First-principles data

[HISS] N_O point defect close to the interface of amorphous HfO₂ on amorphous InGa₃Zn₂O₈, 0.6 Å deep in the a-InGa₃Zn₂O₈ layer measured from interface 1, bonded to 1 Ga, 1 Hf and 1 Zn (remark: one site in one model; a metastable level in HSE06; includes a wider rearrangement of the stack; not converged with the cell's size; the same calculation in HSE06 missed its lab check): +4/+3 trap level above the valence band edge of amorphous InGa₃Zn₂O₈ = 2.59 eV